First-principles data

[MACE-MPA-0 (machine-learned potential)] TaCo4Al3 (space group P4/mmm) (remark: without LO-TO splitting): highest phonon wavenumber at q = 0 (without LO–TO splitting) = 369 cm-1
[SevenNet-0 (machine-learned potential)] CaLaSeS (space group P4mm): lowest optical phonon frequency at Γ (imaginary shown as negative) = 37.51 cm-1
[LDA] Cd2N (space group Pbcn): N(E) within ~0.4 eV of E_F = 0.370 states/eV per atom
[HSE06] ZrFeSi (space group P4/nmm): ΔH_f = -0.41 eV per atom
[PBEsol] Li2ZnSnS4 (space group P-42c): harmonic average of the effective mass of holes over crystal directions = 0.563 m0
[r2SCAN+rVV10] Ta2VSnSe8 (space group P3m1), -3% [11-20] uniaxial strain: V/N = 22.8 Å³/atom
[rVV10] W3VS6Se2 (space group P3m1): V/N = 19.1 Å³/atom
[r2SCAN+rVV10] rhombohedral graphite (C) (space group R-3m), +1.2% uniaxial strain along [1-100]: computed band gap E_g = 0.00 eV [experiment: unstrained C (diamond, Fd-3m): band gap = 5.5 eV (bulk)]
[PBEsol] Sr2PtHg (space group R3m): lowest optical phonon frequency at Γ (imaginary shown as negative) = 48.81 cm-1
[LDA] CaLiGa3 (space group I-4m2), on the lattice of CaZnGa3: N(E) within ~0.2 eV of E_F = 0.346 states/eV per atom
[LDA] 1T-NbS2 (space group P-3m1) (remark: doubtful: it includes the strain energy of another functional's geometry): ΔH_f = -1.31 eV per atom [experiment: NbS2 (phase not stated): formation enthalpy = -356 kJ/mol (298.15 K)]
[DD-r2SCANH] Cs2CuRhF6 (space group Fm-3m): computed direct band gap = 3.119 eV, median optical transition energy = 3.882 eV
[SevenNet-0 (machine-learned potential)] MnFe5CoGe (space group P2/m), under biaxial strain of +1% in the (100) plane: ΔE vs. the undeformed cell = 2.344 meV atom⁻¹, mean biaxial stress (tension positive) = 3.169 GPa
[PET-OMAD-S (machine-learned potential)] IrAl8 (space group I4/mmm), under biaxial strain of -2.25% in the (110) plane: V/N = 14.8 Å³/atom
[PBEsol] RbCrVCl6 (space group P-31c), under biaxial strain of +1.5% in the (0001) plane, other dimensions fixed: highest spin moment of any atom = 2.947 μB, ΔE vs. the undeformed cell = 2.490 meV atom⁻¹, mean biaxial stress (tension positive) = 0.964 GPa
[MACE-MPA-0 (machine-learned potential)] KLaHf2O6 (space group Amm2): lowest optical phonon frequency at Γ (imaginary shown as negative) = -30.81 cm-1
[MACE-MPA-0 (machine-learned potential)] VNi2Ga (space group P4/mmm): lowest optical phonon frequency at Γ (imaginary shown as negative) = 113.5 cm-1
[PBEsol] tetragonal CsAuBr3 perovskite (space group I4/mmm), -2.4% biaxial strain in the (001) plane: m_e* = 0.11 m0
[PBEsol] Zr4V4SiGe3 (space group Pm): K_0 = 162 GPa
[PBEsol] CdIn2GeP4 (space group I-42m): V/N = 23.7 Å³/atom
[PBEsol] B20 cobalt monogermanide, under biaxial strain of +0.75% in the (111) plane: ΔE vs. the undeformed cell = 1.308 meV atom⁻¹, mean biaxial stress (tension positive) = 2.510 GPa
[PBEsol] InGaAl8As4P6 (space group Pm), under biaxial strain of -1.5% in the (001) plane: harmonic average of the effective mass of holes over crystal directions = 0.299 m0, ΔE vs. the undeformed cell = 5.471 meV atom⁻¹, mean biaxial stress (tension positive) = -2.691 GPa
[TM] Sc5HfN6 (space group C2/m): N(E) within ~0.4 eV of E_F = 0.124 states/eV per atom
[HSE06] Cs2Ge2Se5 (space group P21/c): computed band gap E_g = 2.95 eV